{"formula": "La10Ge3Sb3", "sg": "P-62m", "xc": "DFT (r2SCAN)", "magnetisation [T]": 0.15, "spin polarisation at Fermi level [%]": -24}
{"formula": "YRhB4", "sg": "I4/mmm", "xc": "DFT (r2SCAN)", "formation energy [eV per atom]": -0.68}